Simulation summary

chromium ditelluride (P63/mmc, hexagonal) / LDA (remark: not the ground state; doubtful) / volume: 23.4 Å³/atom